Computed values

We ran MACE-MPA-0 (machine-learned potential) on Sn4S2SeTe (I-4m2, No. 119) (remark: without LO-TO splitting) and found that its highest zone-center phonon frequency is 172 cm-1.
We ran rev-vdW-DF2 on Ga4TeSe3 (P-3m1, No. 164) (P-3m1 ordered phase, 0% dissimilar pairs) and found that its formation energy is -0.48 eV/atom.
When CdZnTe2 (Cm, No. 8) (+1.5% biaxial strain parallel to (001)) is calculated with MACE-MPA-0+D3(BJ) (machine-learned potential), the energy relative to the unstrained cell is 2.494 meV/atom and the mean in-plane stress, positive in tension is 0.826 GPa.
When a free-standing 2D crystal of Re2VS4Se2 (under an in-plane biaxial strain of +2%) is calculated with DFT (PBEsol), the density of states within about 0.2 eV of the Fermi level is 0.323 states/eV per atom, the energy relative to the unstrained cell is 8.703 meV/atom and the mean in-plane stress, positive in tension is 2.508 N/m.
We ran r2SCAN+rVV10 on GePbC2 (P-6m2, No. 187) and found that its volume is 17.7 Å³/atom.
We ran DFT-LDA on GeSi5 (Imm2, No. 44) (at 2 GPa) and found that its volume is 19.5 Å³/atom.
When ScGaN2 (P3m1, No. 156) (+3% biaxial strain parallel to (11-20)) is calculated with DFT-LDA, the mean electron effective mass is 0.22 m_e.
When carborundum (P3m1, No. 156) (uniaxial strain ∥ [0001]: +1%) is calculated with GFN1-xTB (tight binding), the hole mass (harmonic mean over directions) is 0.916 m_e, the energy relative to the unstrained cell is 1.494 meV/atom and the uniaxial stress, positive in tension is 4.197 GPa. Experimentally, unstrained SiC (6H, P63mc) has a hole mass of 1 m_e (single overall value).